Simulation summary

r²SCAN gives ScAl3C3 in P63/mmc, #194 a lowest optical phonon at the zone centre (negative if imaginary) of 58.75 cm⁻¹.
PBE predicts that CuAl3 in P4/mmm, #123 has a lowest optical phonon at the zone centre (negative if imaginary) of 85.89 cm⁻¹.